When La2O2(CO3) in Cm is calculated with r²SCAN+rVV10, the net spin moment is 0.00 μB per atom.
We ran DFT (r2SCAN) on tetragonal CrLaAsO in P4/nmm, No. 129 and found that its net spin moment is 0.00 μB per atom.
We ran DFT (r2SCAN) on tetragonal Li₆NI₂Cl in I4/m, No. 87 and found that its net spin moment is 0.00 μB per atom.
We ran r²SCANh on orthorhombic Sr₂SiS₄ in Pnma, No. 62 and found that its net spin moment is 0.00 μB per atom.
When WC-type vanadium nitride in P6̄m2, No. 187 is calculated with DFT (LDA), the net spin moment is 0.00 μB per atom.
When monoclinic Mn₇Rb₆F₂₀ in C2/m, No. 12 is calculated with r²SCAN+U, the net spin moment is 0.00 μB per atom.
When tetragonal GaInTl₂Se₄ in I4̄2m, No. 121 is calculated with r²SCAN+rVV10, the net spin moment is 0.00 μB per atom.
When monoclinic lithium metaborate dihydrate in C2, No. 5 is calculated with r²SCAN+rVV10, the net spin moment is 0.00 μB per atom.